formula	system	functional	remark	dissociation energy at 0 K [eV]
reaction CoH(CO)₂⁺(g) → Co(CO)₂⁺(g) + H(g)	-	ωB97M-V//ωB97X-D3(BJ)	not checked against measurements	1.47
gas-phase fragmentation of precursor ion RhCl(CO)₃⁺ to product ion RhCl(CO)₂⁺ and neutral CO	-	ωB97M-V//ωB97X-D3(BJ)	not checked against measurements	1.52
gas-phase dissociation BH2(SiMe3)⁺ (rearranged) → BH2 + SiMe3⁺	-	ωB97M-V//ωB97X-D3(BJ)	not checked against measurements	1.58
gas-phase dissociation SnCl4(py)⁺ (in loosely held pieces) → SnCl3(py)⁺ + Cl	py: pyridine	ωB97M-V//ωB97X-D3(BJ)	not checked against measurements; DFT may falsely share the charge between the ion's pieces	0.38
gas-phase dissociation TaF5(NMe3)⁺ (in loosely held pieces) → TaF4(NMe3) + F⁺	-	ωB97M-V//ωB97X-D3(BJ)	not checked against measurements	14.75
reaction SnF₂⁺(g) → SnF⁺(g) + F(g)	-	ωB97M-V//ωB97X-D3(BJ)	not checked against measurements	1.39
reaction InF(OH)⁺(g) → In(OH)⁺(g) + F(g)	-	ωB97M-V//ωB97X-D3(BJ)	not checked against measurements	3.63
rearranged O₂CH⁺ → CO₂⁺ + H (gas phase)	parent molecule: the neutral radical of the formato ligand	ωB97M-V//ωB97X-D3(BJ)	not checked against measurements	5.69
NCO neutral loss (GeH₃(NCO)⁻ → GeH₃⁻, gas phase)	-	ωB97M-V//ωB97X-D3(BJ)	not checked against measurements	2.50
gas-phase dissociation CH2=CHCN⁺ → CHCHCN + H⁺	parent molecule: acrylonitrile	ωB97M-V//ωB97X-D3(BJ)	not checked against measurements	7.68
gas-phase dissociation Rh(acac)(C2H4)⁻ → Rh(C2H4) + acac⁻	acac: acetylacetonato	ωB97M-V//ωB97X-D3(BJ)	not checked against measurements	1.71
gas-phase bond cleavage in MnBr(CO)₃⁻ yielding Mn(CO)₃ + Br⁻	-	ωB97M-V//ωB97X-D3(BJ)	not checked against measurements; the double hybrid and the other functionals disagree	2.26
the gas-phase dissociation SiPhCl3⁻ → SiPhCl2 + Cl⁻	-	ωB97M-V//ωB97X-D3(BJ)	not checked against measurements	1.58
gas-phase release of a singly charged fluorine cation from C₅F₁₀O⁺ to form (CF₃)₂CFC(O)CF₂	parent molecule: perfluoro(3-methyl-2-butanone)	ωB97M-V//ωB97X-D3(BJ)	not checked against measurements	11.03
gas-phase dissociation MoCl5(OMe2)⁻ → MoCl4(OMe2) + Cl⁻	-	ωB97M-V//ωB97X-D3(BJ)	not checked against measurements; far from the other functionals	2.15
gas-phase dissociation SiBr(OMe)⁺ → Si(OMe)⁺ + Br	-	ωB97M-V//ωB97X-D3(BJ)	not checked against measurements	0.99
the gas-phase dissociation GeCl2I⁺ → GeClI⁺ + Cl	-	ωB97M-V//ωB97X-D3(BJ)	not checked against measurements	3.34
gas-phase dissociation GeH3(OMe)⁻ → GeH3⁻ + OCH3	-	ωB97M-V//ωB97X-D3(BJ)	not checked against measurements; the ion is at best metastable	1.33
the gas-phase dissociation Pd(PF3)3⁺ → Pd(PF3)2 + PF3⁺	-	ωB97M-V//ωB97X-D3(BJ)	not checked against measurements	3.96
gas-phase bond cleavage in MnOBr₂⁻ yielding MnOBr + Br⁻	-	ωB97M-V//ωB97X-D3(BJ)	not checked against measurements; spin-contaminated	2.56
rearranged GeH₃F⁺ → GeH₃⁺ + F (gas phase)	-	ωB97M-V//ωB97X-D3(BJ)	not checked against measurements	3.18
unimolecular decomposition SeHCl⁻ → H + SeCl⁻ in vacuum	-	ωB97M-V//ωB97X-D3(BJ)	not checked against measurements	2.26
the gas-phase dissociation SbCl3(PH3)⁻ (in loosely held pieces) → SbCl2(PH3) + Cl⁻	-	ωB97M-V//ωB97X-D3(BJ)	not checked against measurements	1.63
gas-phase dissociation SeEtF⁻ → SeF⁻ + C2H5	-	ωB97M-V//ωB97X-D3(BJ)	not checked against measurements	1.32